DFT results

compound	space group	method	lowest E$_{f}$ (antisite pair) [eV]
tetragonal RuGa$_{3}$	P4$_{2}$/mnm	r2SCAN	3.95